First-principles data

crystal & symmetry & case & theory & remark & result \\
\hline
KCu4Bi3 & P4/mmm & - & WC & - & formation enthalpy 0.2 eV atom⁻¹ \\
InSeCl7 & P1 & at 1 GPa & r²SCAN+D3(BJ) & - & calculated minimum vertical band gap 3.171 eV \\
trigonal PdPtMnTe$_6$ & P312 & - & r2SCAN meta-GGA & - & net magnetization 0.3 μ_B/atom \\
hexagonal Mn$_3$SnGe$_2$ & P6/mmm & - & HSE03 & - & calculated bandgap energy 0.0 eV \\
C34H54Te2 & P-1 & - & r²SCAN+D3(BJ) & doubtful: the cell isn't fully relaxed & electron effective mass m* 3.42 m_0 \\
Si2H7NS & Cc & +1.5% biaxial strain in the (001) plane, other dimensions held & HSE06+BSE & - & electron–hole binding energy of the lowest direct excitonic state 0.625 eV; photon energy of the first optically allowed exciton resonance 3.463 eV; BSE refractive index at 589 nm 2.102 \\
trigonal VTi$_2$Pt$_2$S$_{10}$ & P$\bar{3}$m1 & on the lattice of VSn2Pt2S10 & PBEsol+DMFT & - & largest screened d-shell local moment in the paramagnetic phase 1.354 μ_B; largest instantaneous d-shell moment m$_{inst}$ 2.133 μ_B; quasiparticle mass renormalisation 2.052 \\
B2 ruthenium monoaluminide & - & +1.6% biaxial strain in the (110) plane, other dimensions held & DFT-LDA & - & DOS within ~0.2 eV of E$_F$ 0.788 states/eV per atom; average v$_F$ 5.605 10⁵ m/s; E$_{strain}$ 10.81 meV per atom; mean in-plane stress σ$_∥$ (positive = tensile) 8.105 GPa \\